At the r²SCAN+rVV10 level, CH4 on H-terminated Si0.5Ge0.5(100)-(2×1), with one H per dimer atom (not dissociated, surface concentration 0.82E14 cm-2) (remark: one random arrangement of the alloy) shows a surface distortion energy of 0.00 eV, a ΔE_def of the adsorbate of 0.00 eV, a ΔE_int of the deformed adsorbate and slab of -0.13 eV, an E_ads,nl (nonlocal dispersion part of the adsorption energy) of -0.10 eV, a zero-point energy change upon adsorption (ΔZPE) of 0.02 eV and a highest harmonic ν̃ of the adsorbate of 3147 cm-1.